Ti3VC2N2 (Cm, #8), neutral B interstitial, 32-atom cell, from the pure elements
functional: DFT-r2SCAN
formation energy: 2.24 eV

La2CuZn4Ga3 (P-4m2, #115), neutral H interstitial, 30-atom cell, from the pure elements
functional: DFT-PBEsol
formation energy: -0.55 eV

ordered Ga0.5Al0.5As (Cm, #8), neutral Al vacancy defect, 40-atom cell, from the pure elements
functional: DFT-PBEsol
formation energy: 1.62 eV

CaLa3Te4 (Cmmm), neutral Ca vacancy, 32-atom cell, from the pure elements
functional: r2SCAN+SOC
remark: doubtful: it includes the strain energy of another functional's geometry
formation energy: 1.46 eV